Computed values

monoclinic As1 Ga4 P1 Sb2 (space group C2/m), (1+1) SL by DFT-PBEsol → mean nearest-neighbour (NN) distance of phosphorus for a coordination number of 6 2.545 Å, mean nearest-neighbour (NN) distance of arsenic for a coordination number of 6 2.620 Å